adlayer of acac on Al-terminated NiAl(100), 1.49 nm² cell, acac: acetylacetonate
functional: rev-vdW-DF2
remark: not checked against measurements; a forced packing, past saturation
average formation energy ΔE_form per adsorbed species at 4.0 adsorbates/nm², with gaseous CH₄, H₂O and H₂ as references: 2.79 eV

amorphous Ga2O3, O atom (bonded to 3 Ga; to 4 Ga without the defect; 3.39 Å from the defect) at an O vacancy (charge 0; the missing O was bonded to 2 Ga; nearest metals Ga at 1.4 Å, Ga at 1.6 Å, Ga at 2.7 Å, Ga at 3.6 Å and Ga at 3.6 Å)
functional: r2SCAN
remark: not checked against measurements; a learned potential made the glass; with the core hole its sign may differ
initial-state O 1s core-level binding energy shift relative to the O average in the defect-free film: -0.47 eV
initial-state O 1s core-level binding energy shift relative to the same atom in the defect-free structure: -0.22 eV

decomposition of chemisorbed or physisorbed SiH₂F₂ to surface-bound SiH₂F and F on Si/Ti-terminated Ti₅Si₃(0001)
functional: rev-vdW-DF2
remark: not checked against measurements; the program warned about an electronic state
energy of reaction with all species adsorbed separately: -1.03 eV

amorphous InZnO_x (In/Zn = 1/1), O atom (bonded to 2 In and 2 Zn; 3.24 Å from the defect) at an O vacancy (charge 0; the missing O was bonded to 2 In and 2 Zn; nearest metals In at 1.4 Å, Zn at 1.7 Å, In at 2.6 Å, Zn at 2.7 Å and Zn at 3.0 Å)
functional: HSE06 on r2SCAN geometries
remark: such values missed their lab check; a learned potential made the glass; it may ionize in a larger cell
¹⁷O quadrupole coupling C_Q (eQV_zz/h): 2.71 MHz

the reaction HCHO* → HCO* + H* on Mo(110) precovered with 6.2 I per nm², 1.12 nm² cell
functional: harmonic transition-state theory on rev-vdW-DF2
remark: this method missed its lab check on clean surfaces' barriers
log10 of the forward rate constant in s⁻¹ at 200 °C: 10.4
log10 of the forward rate constant in s⁻¹ at 300 °C: 10.9
log10 of the forward rate constant in s⁻¹ at 400 °C: 11.3
log₁₀(k_−1/s⁻¹), reverse step, per site with θ = 1 for each reacting adsorbate, T = 300 °C: 4.6

InGaZnO4 (space group P2/m), Tc on Ga's site, Ga and Zn ordered in rows, charge 0, spin 2, about Cs symmetry, nucleus: Ga with 5 O at 1.84 to 2.23 Å, 3.41 Å from the atom with the most spin, mean of 2 alike
functional: DD-PBE0 on HSE06 geometries
remark: the isotropic part lacks core polarization
gallium-69 contact hyperfine constant: 29.9 MHz
dipolar hyperfine coupling T(⁶⁹Ga) (A∥ = A_iso + 2T): 1.24 MHz

amorphous In-Ga oxide (In:Ga = 1:2), O atom (bonded to 3 In and 1 Ga at 1.88 to 2.43 Å), defect-free, quenched sample 4
functional: LAK on r2SCAN geometries
remark: such values missed their lab check; a learned potential made the glass
¹⁷O quadrupole coupling C_Q (eQV_zz/h): -2.87 MHz

substitutional S on the N site near the interface of Si₃N₄ on the polar faces of GaN, depth 3.9 Å in the GaN, Ga-polar (0001) face against Si₃N₄, interface 1
functional: HSE06
remark: one site in one model; shallow levels aren't counted
q (E_VBM ≤ E_F ≤ E_CBM, GaN): 1 e